Q: What does PBE give for the (010) surface of MgZn3O4 (Amm2) (11.9 Å film)?
A: The specific surface energy is 2.55 J/m².

Task: estimate the PET-OMAD-S (machine-learned potential) result for the (010) surface plane of monoclinic BaN2 (C2/c, #15) (thickness t = 8.7 Å).
Answer: specific surface energy 0.57 J/m²

Task: estimate the PBEsol result for the (100) surface plane of tetragonal SrPd2As2 (P4/nmm, #129) (thickness t = 4.4 Å).
Answer: specific surface energy 0.84 J/m²

Q: What does PET-OMat-S (machine-learned potential) give for the (010) surface plane of orthorhombic ordered Ta0.5Nb0.5As0.5P0.5 (Imm2, #44) (thickness t = 6.9 Å)?
A: The specific surface energy is 2.38 J/m².

Q: What does SevenNet-0 (machine-learned potential) give for the (001) surface of Co (Fd-3m) (7.6 Å film)?
A: The specific surface energy is 2.23 J/m².
As measured, Co (Fm-3m) has a mean surface energy of 1.95 J/m² (solid-vapour, near melting point).

Q: What does PBE give for the (11-20) surface plane of trigonal InAl2P3 (P3m1, #156) (thickness t = 6.0 Å)?
A: The specific surface energy is 0.79 J/m².

Q: What does RPBE give for the (001) surface plane of orthorhombic SrAg2Hg (Cmcm, #63) (thickness t = 7.5 Å) (remark: doubtful: it includes the strain energy of another functional's geometry)?
A: The specific surface energy is 0.70 J/m².

Q: What does WC give for the (0001) surface of LiHg3 (P63/mmc) (9.4 Å film) (remark: doubtful: it includes the strain energy of another functional's geometry)?
A: The specific surface energy is 0.46 J/m².

Task: estimate the PBE result for the (100) surface plane of orthorhombic ordered In0.5Ga0.5N (Pmn21, #31) (thickness t = 6.8 Å).
Answer: specific surface energy 1.23 J/m²

Task: estimate the MEAM (force field) result for the (010) surface plane of orthorhombic MnFe2Co (Imm2, #44) (thickness t = 8.1 Å).
Answer: specific surface energy 2.12 J/m²

Task: estimate the PBEsol result for the (111) surface of NaTh3 (Pm-3m) (8.6 Å film).
Answer: specific surface energy 0.99 J/m²

Task: estimate the PET-OMAD-S (machine-learned potential) result for the (110) surface of MoB4 (Immm) (12.6 Å film).
Answer: specific surface energy 2.28 J/m²